When Ru at an Ta site in a-Ru50Ta50 (averaged over sites) is calculated with PBEsol on r²SCAN geometries (remark: not checked against measurements; a learned potential made the glass; only 1 site gave a value; sites were chosen for an easy hop of the host's atom), the binding energy to a neighbouring Ta vacancy (positive if they attract) is -0.06 eV.
We ran LDA on wurtzite GaN co-doped with Zn (4.17% of cation sites) and Nb (2.08% of cation sites) (unstressed, one Ga45Zn2NbN48 SQS, uniform polarity inversion across the flat-layer hexagonal state) (remark: not checked against measurements) and found that its switching barrier is 437.2 meV per formula unit, its energy of the reversed state relative to the start, with the dopants left in place is 0.7 meV per formula unit and its spontaneous polarization (half the charge switched along c) is 135.5 μC/cm².
We ran transition-state theory on rev-vdW-DF2//r²SCAN+rVV10 on H2 adsorbed on a full inhibitor layer of (dimethylamino)trimethylsilane (bound by SiMe3(NMe2) → SiC5H14N* + ½ H2; 1.9 per nm²) on bare Ru(0001) surface (supercell area 1.57 nm², p_gas = 10 Pa) (remark: r2SCAN+rVV10 missed its lab check on layers' densities and losses; includes a rearrangement of the surface; the adsorbed molecule has a nearly broken bond) and found that its log10 of the equilibrium fractional coverage by the intact molecule, ignoring reactions (250 °C) is -9.0.
When the reaction SiH3OCH(CH2N(CH3)2)(CH3)* → dmap* + SiH3* on Ni/Si-terminated NiSi(010) (axes b < a < c) (dmap: 1-dimethylamino-2-propoxide) is calculated with RPBE//rev-vdW-DF2 (remark: the saddle has no imaginary mode on a rigid slab; the barrier may be too low, as DFT didn't follow the whole path; it probably has a faster way to split), the energy of the transition state relative to the gas-phase reactant is 0.31 eV.
When an O atom (neighbours In at 2.19 Å (which has 5 O), In at 2.21 Å (5 O), In at 2.23 Å (5 O), In at 2.32 Å (6 O); 2.64 Å from the defect) at an O vacancy (charge +1; the missing O was bonded to 2 In and 1 Zn; nearest metals Zn at 1.9 Å, In at 2.0 Å, In at 2.0 Å, Ga at 3.3 Å and Zn at 3.6 Å) in amorphous InGaZnO4 generated with a cooling rate of 3 K/ps is calculated with LAK on r²SCAN geometries (remark: a learned potential made the glass; this form is never the stable one in HSE06), the net s spin on the atom (in its PAW sphere) is 0.011 electrons and the net p spin on the atom (in its PAW sphere) is 0.073 electrons.
When an O atom (neighbours Zn at 2.04 Å (which has 4 O), Zn at 2.05 Å (4 O), In at 2.11 Å (5 O), In at 2.16 Å (5 O); 2.51 Å from the defect) at an O vacancy holding two H (charge 0; as two H on metals; the missing O was bonded to 3 In and 1 Zn; nearest metals In at 2.0 Å, In at 2.5 Å, Zn at 2.5 Å, In at 2.7 Å and In at 2.8 Å) in amorphous InGaZnO_x (In/Ga/Zn molar ratio 5/1/3) is calculated with HSE06 ΔSCF on r²SCAN geometries (remark: not checked against measurements; a learned potential made the glass; includes a lasting rearrangement of the glass), the core-level O 1s binding-energy shift (relative to its element's mean in the defect-free film) is 0.23 eV.
We ran PBE0-D3(BJ) on the gas-phase reaction CH3NHCH2CH2N(CH3)CH3 → CH3NHCHCH2 + HN(CH3)2 and found that its magnitude of the transition state's imaginary frequency is 1005 cm-1, its C-H distance in the transition state (breaking bond) is 1.724 Å, its C-N distance in the transition state (breaking bond) is 1.536 Å and its N-H distance in the transition state (forming bond) is 1.148 Å.
When the reaction O-H* + Ru(cymene)(chd) → O-Ru(chd)(cymene·H)* (Ru(cymene)(chd) = (1,3-cyclohexadiene)(p-cymene)ruthenium) on a-Al2O3 slab with 7.2 surface OH per nm² (lateral cell area: 1.11 nm²) is calculated with ωB97M-V//r²SCAN+rVV10 (remark: r2SCAN+rVV10 missed its lab check on barriers; a lower path may exist; an approximate top, which may be no true saddle; crowded by its periodic images; includes a surface proton's move; one patch of a glass that a learned potential made; the slab has a lower form), the activation barrier (from the adsorbed state) is 2.32 eV.
When Pb-substituted Ruddlesden-Popper Sr3Ti2O7 (4 Pb on Sr sites per 2 f.u.) (lowest arrangement found, stress-free, space group P-1, the ideal Ruddlesden-Popper cell's axes a ≤ b) is calculated with PBEsol (remark: the same calculation in r2SCAN+rVV10 missed its lab check; functionals give different space groups), the soft-mode frequency along a is 125 cm-1, the soft-mode frequency along b is 103 cm-1, the soft-mode frequency along c is 52 cm-1, the soft-mode share of the ionic permittivity along a is 0.53, the soft-mode share of the ionic permittivity along b is 0.11 and the soft-mode share of the ionic permittivity along c is 0.40.
When Ti(C6H5O7)(OH)2(H2O)⁻ (aq) (distorted octahedral, singlet, ligand bound by 1 alcohol O and 2 carboxyl O, protonated at carboxyl O; ligand, in any protonation state: citrate) is calculated with B3LYP-D4/C-PCM with no outer waters, the highest harmonic wavenumber is 3823 cm-1.
When one Ar atom on free-standing monolayer h-BN with a triangular nine-atom hole (six B and three N) whose 9 rim atoms each carry one H is calculated with RPBE-D3(0) on r²SCAN+rVV10 geometries (remark: r2SCAN+rVV10 missed its lab check on the few such cases measured; partly strain, at r2SCAN+rVV10's lattice constant), the energy relative to the free gas (at the transition state for passing through) is 0.045 eV and the barrier to pass through the sheet from its physisorption well is 0.177 eV.
When the aqueous oxidation of the Si-Si bond of Si(GeH3)2(OH)-SiH3 (a cluster model of SiGe) by HO2⁻ (3 further explicit waters, etchant at 1 mol/L, multistep oxidation) is calculated with ωB97M-V/SMD//B3LYP-D4 (remark: this method missed its lab check), the gas-phase electronic part of the Gibbs energy barrier at 25 °C is 7.7 kJ/mol, the continuum solvation part of the Gibbs energy barrier at 25 °C is 33.6 kJ/mol, the zero-point part of the Gibbs energy barrier at 25 °C is -3.0 kJ/mol, the thermal enthalpy part of the Gibbs energy barrier at 25 °C is -2.2 kJ/mol and the entropic (-TΔS) part of the Gibbs energy barrier at 25 °C is 8.7 kJ/mol.
When Ag at an Ti site in a-Ti42C17N41 (averaged over sites) is calculated with r2SCAN (remark: not checked against measurements; a learned potential made the glass; some hops differ from the host atom's; only 2 sites gave a value; sites were chosen for an easy hop of the host's atom), the binding energy to a neighbouring Ti vacancy (positive if they attract) is 0.83 eV.
When Cl adatom on the Ir(111) surface with an initial O areal density of 9.7 nm⁻² (simulation cell of 1.03 nm² in the surface plane) is calculated with rev-vdW-DF2 (remark: this method missed its lab check on clean surfaces; the layer rearranges into a higher form than its reference, and a lower one may exist; the search may have missed a lower arrangement of the layer), the adsorption energy (negative if bound) is -2.44 eV and the change in adsorption energy from the clean surface (positive if weaker) is 0.78 eV.
When gaseous ZrCl(OMe)2 (name: chlorodimethoxozirconium) is calculated with ωB97M-V//ωB97X-D3(BJ), the change in the cation's energy on relaxing from the neutral's geometry is -0.25 eV and the change in the anion's energy on relaxing from the neutral's geometry is -0.05 eV.
We ran ωB97X-D3(BJ) on the transition state of the gas-phase addition MoOCl4 + NH3 → Mo(NH2)(OH)Cl4 (singlet path) and found that its H-N distance (breaking bond) is 1.51 Å, its H-N Mayer bond order (breaking bond) is 0.22, its Mo-N distance (forming bond) is 2.13 Å, its Mo-N Mayer bond order (forming bond) is 0.90, its H-O distance (forming bond) is 1.07 Å and its H-O Mayer bond order (forming bond) is 0.68.
When a neutral F atom interacting with a neutral Ca atom in vacuum (most stable electronic state found, E = 0 for the dissociated atoms) is calculated with scalar-relativistic MP2 (remark: not checked against measurements), the interaction energy (0.4 Å apart) is 843.5 eV, the interaction energy (0.45 Å apart) is 633.2 eV, the interaction energy (0.5 Å apart) is 472.6 eV, the interaction energy (0.6 Å apart) is 258.8 eV, the interaction energy (0.7 Å apart) is 144.1 eV and the interaction energy (0.8 Å apart) is 83.38 eV.
When the reaction Hf* + 4 Cl* + 3 H(Me2amd)(g) → Hf vacancy + HfCl(Me2amd)3(g) + 3 HCl(g) (Me2amd = N,N'-dimethylacetamidinate) at a top Hf atom (originally bonded to 4 O and 3 Cl) on chlorinated m-HfO2(-111) with 9.2 Cl/nm² (lateral cell area of 1.31 nm²) is calculated with rev-vdW-DF2//r²SCAN+rVV10 (remark: r2SCAN+rVV10 missed its lab check on which materials etch; includes the strain of a crowded layer; may include a rearrangement of the surface), the overall reaction energy per atom removed is 1.28 eV.
We ran ωB97X-D3(BJ) on gaseous CoBr2⁺ (quintet, cation of: cobalt dibromide) (remark: a ground state's spin is unsure) and found that its harmonic wavenumber (mode 1 of 4 in ascending order) is 39 cm-1, its harmonic wavenumber (mode 2 of 4 in ascending order) is 41 cm-1, its harmonic wavenumber (mode 3 of 4 in ascending order) is 215 cm-1 and its harmonic wavenumber (mode 4 of 4 in ascending order) is 398 cm-1.
When gaseous MoClI (name: chloroiodomolybdenum) is calculated with ωB97M-V without VV10//ωB97X-D3(BJ) (remark: not checked against measurements), the mean static electronic polarizability is 14.1 Å³.
We ran r2SCAN on a Ga atom (neighbours O at 1.82, 1.87 and 1.89 Å; nearest metal Ga at 2.83 Å; 1.71 Å from the defect) with the most spin in its sphere at an O vacancy (charge +1; the missing O was bonded to 3 Ga and 1 Zn; nearest metals Ga at 1.7 Å, Ga at 2.1 Å, Ga at 2.1 Å, Zn at 2.7 Å and Ga at 3.5 Å) in amorphous Ga-Zn oxide (Ga:Zn = 5:1) (remark: not checked against measurements; a learned potential made the glass; this method's Ga and In couplings were 30 to 70% too small in two measured radicals; the isotropic part lacks core polarization; this form is never the stable one in HSE06) and found that its isotropic ⁶⁹Ga hyperfine coupling is 1575 MHz, its principal ⁶⁹Ga hyperfine value (smallest in size) is 1507 MHz, its principal ⁶⁹Ga hyperfine value (middle in size) is 1508 MHz and its principal ⁶⁹Ga hyperfine value (largest in size) is 1711 MHz.
When Gd-doped wurtzite AlN with Gd on 33.3% of cation sites ((0001) thin film under +1% biaxial strain, one quasirandom Al32Gd16N48 supercell, monodomain state) is calculated with PBEsol (remark: not checked against measurements), the piezoelectric constant e33 is 2.14 C/m², the piezoelectric constant e31 is -0.73 C/m², the piezoelectric constant e15 is -0.37 C/m² and the piezoelectric constant e31,f of a clamped film is -1.88 C/m².
We ran r²SCAN with HSE06 band edges on fluorine replacing arsenic (FAs) in cubic BAs and found that its highest stable charge is 1 e and its lowest stable charge is -1 e.
When the reaction Si-N + NH3 → Si-NH2 + H-N of one molecule with one Si-N bond in SiN:H (Si-rich, amorphous, H content 13 at.%, model Si52N56H16) (at one 1.71 Å bond picked as typical, with the attacked Si bonded to 1 H and 3 N, and the leaving N to 3 Si at angles of 115° and 118° to the bond, at the transition state) is calculated with r²SCAN+rVV10 (remark: the glass is a bond-switching model; the attacked bond doesn't fully break), the Bader charge of the attacked Si is 2.99 e, the Bader charge of the leaving N is -2.18 e, the Bader charge of the molecule's N is -1.52 e and the Bader charge of the transferred H is 0.50 e.